compound & system & functional & remark & quadrupole coupling C_Q of ¹⁷O [MHz] \\
\hline
melt-quenched amorphous InGaZnO$_4$ (quench rate 270 K/ps) & O atom (bonded to 2 In, 1 Ga and 1 Zn at 1.99 to 2.20 Å), quenched, defect-free, sample ID 8 & LAK on r2SCAN geometries & such values missed their lab check; a learned potential made the glass & -2.39 \\